Within detailed balance with unit sticking on r²SCAN+rVV10//rev-vdW-DF2, RuCl2(CO)3 adsorbed on Al-terminated RuAl(100) (remark: the same calculation in rev-vdW-DF2 missed its lab check on binding energies; some starts fell apart, so it may be short-lived) is found to have a log10 of the desorption rate constant in s⁻¹ (200 °C) of -30.1, a log10 of the desorption rate constant in s⁻¹ (300 °C) of -21.7 and a log10 of the desorption rate constant in s⁻¹ (400 °C) of -15.9.
Within HSE, N on O's site next to interstitial Cu in α-quartz SiO2 (space group P3221) (charge +1, spin 1/2, about C1 symmetry, nucleus: Cu with 1 N at 1.82 Å and 3 O at 1.93 to 2.31 Å, part of the defect and with the most spin) (remark: transition-metal guests' couplings missed their lab check; much of the isotropic part may be the PAW potential's error; the orbital term is left out, and may be large) is found to have a principal ⁶³Cu hyperfine value (smallest in size) of 390 MHz, a principal ⁶³Cu hyperfine value (middle in size) of 475 MHz, a principal ⁶³Cu hyperfine value (largest in size) of 1201 MHz and a core-polarization part of the isotropic ⁶³Cu hyperfine coupling of -178 MHz.
Within LAK on r²SCAN geometries, a Zn atom (with a share of the trapped electrons; neighbours O at 1.92, 1.97 and 2.01 Å; nearest metal In at 2.70 Å; 4.62 Å from the defect) at interstitial H (charge -1; as a hydroxyl; nearest metals In at 2.5 Å, In at 2.7 Å, Ga at 2.9 Å, In at 3.0 Å and Ga at 3.0 Å) in a-InGaZnO₄ at a low density of 5.53 g/cm³ (remark: such values missed their lab check; a learned potential made the glass; it may ionize in a larger cell; metals trap two of the electrons, and in HSE06 such forms are almost never as stable as charge +1) is found to have a quadrupole coupling C_Q of ⁶⁷Zn of 18.8 MHz and a field-gradient asymmetry η of 0.43.
Within rev-vdW-DF2, a single Al adatom on monolayer MoS2 under 1.5% of biaxial tension (remark: the same calculation in r2SCAN+rVV10 missed its lab check on barriers) is found to have a hopping diffusion barrier in the easiest direction of 0.236 eV.
an isolated neutral Cr–Ru atom pair (lowest state found, a positive value means Ru is the positive end of the dipole) was studied in scalar-relativistic r²SCAN, where its dipole moment (2 Å apart) equals -0.61 D.
Within r²SCAN+rVV10, the reaction Si-C + NH3 → Si-NH2 + H-C of one molecule with one Si-C bond in hydrogenated amorphous SiC with 42 atomic percent hydrogen (simulated as Si₄₀C₄₄H₆₀) (local geometry of one 1.92 Å bond selected for an energetically low transition state: target Si linked to 1 H and 3 C, outgoing C to 4 Si with back bonds at 82°, 110° and 130° to the reacting bond) (remark: this method missed its lab check on reaction energies; the glass is a bond-switching model; the molecule falls apart with no barrier) is found to have a reaction energy (from the free gas and the empty glass, negative if favourable) of -0.48 eV.
Gd-doped tetragonal (P42/nmc) HfO₂ with Gd on 6.25% of cation sites and compensating vacancies on 1.56% of O sites (epitaxially strained to the (001) plane of the polar phase at +2% biaxial strain, in its own lowest-energy orientation, single Hf₃₀Gd₂O₆₃ SQS) was studied in r²SCAN+rVV10 (remark: not checked against measurements; the tetragonal cell is distorted, and is tetragonal only on average), where its shortest edge of the pseudocubic cell equals 5.076 Å, its middle edge of the pseudocubic cell equals 5.137 Å and its longest edge of the pseudocubic cell equals 5.356 Å.
Within rev-vdW-DF2, N(CH₃)₂* → CH₃NCH₂* + H* on the Si-terminated NbSi₂(101̄2) surface is found to have a C-H distance in the transition state (breaking bond) of 1.50 Å, a magnitude of the transition state's imaginary frequency (rigid slab) of 1032 cm-1, a net Bader charge on the adsorbate in the transition state of -0.88 e and a zero-point correction to the forward barrier of -0.17 eV.
Within rev-vdW-DF2, the reaction Ir(CH2CHCH2)3(g) + 21/2 H2(g) → Ir(s) + 9 CH4(g) (remark: this method missed its lab check, putting depositions too far uphill) is found to have an electronic reaction energy of -10.76 eV, a reaction free energy with each gas at 1 bar (200 °C) of -8.30 eV, a reaction free energy with each gas at 1 bar (300 °C) of -8.10 eV and a reaction free energy with each gas at 1 bar (400 °C) of -7.87 eV.
Within CCSD(T)//ωB97X-D3(BJ), the gas-phase dissociative electron attachment e⁻ + SiCl(OMe)2 → Si(OMe)2 + Cl⁻ (remark: not checked against measurements) is found to have a thermochemical threshold energy at 0 K of -0.85 eV.
Si–F cleavage through HF-assisted water attack on Si(OH)F₂-F in aqueous solution (3 additional explicit water molecules, 1 M etchant, associative mechanism) was studied in PBE0-D3(BJ)/SMD//B3LYP-D4 (remark: this method missed its lab check; the change with temperature is unreliable), where its log10 of the Eyring rate per bond in s⁻¹ (80 °C, 1 mol/L of etchant) equals 4.6.
an isolated neutral Na–Bi atom pair (lowest-energy spin-unrestricted solution found) was studied in scalar-relativistic MP2 (remark: unlike r2SCAN's), where its net number of unpaired spins (1.6 Å apart) equals 0.00.
An In atom (bonded to 5 O at 2.04 to 2.33 Å) in In-Zn-O in the amorphous phase (In:Zn at. ratio 2:1) (melt-quench model no. 1, without defects) was studied in HSE06 on r²SCAN geometries (remark: such values missed their lab check, which had only other elements; a learned potential made the glass), where its quadrupole coupling C_Q of ¹¹⁵In equals -175 MHz.
Within transition-state theory on r²SCAN+rVV10, MoO2Cl2 adsorbed on a full inhibitor layer of methoxytrimethylsilane (bound by SiMe3(OMe) → SiC4H11O* + ½ H2; 2.6 per nm²) on clean Mo(110) surface (A = 1.54 nm² per cell) (remark: not checked against measurements; with estimated vibrations) is found to have a Arrhenius activation energy of molecular desorption (400 °C) of 4.49 eV, a log10 of the prefactor of molecular desorption in s⁻¹ (400 °C) of 18.2, a log10 of the rate constant of molecular desorption in s⁻¹ (250 °C) of -25.1, a log10 of the rate constant of molecular desorption in s⁻¹ (400 °C) of -15.4 and a log10 of the rate constant of molecular desorption in s⁻¹ (550 °C) of -9.3.
A Zn atom (bonded to 3 O at 1.80 to 1.97 Å) in a-In–Ga–Zn–O with cation ratio In:Ga:Zn = 4:2:3 (melt-quench model no. 1, without defects) was studied in HSE06 on r²SCAN geometries (remark: such values missed their lab check; a learned potential made the glass), where its quadrupole coupling C_Q of ⁶⁷Zn equals 52.5 MHz.
the gas-phase reaction SiH2Br2 → SiH2Br + Br was studied in r²SCAN-D4//PBE0-D3(BJ) (remark: not checked against measurements), where its reaction enthalpy at 298 K equals 373.9 kJ/mol.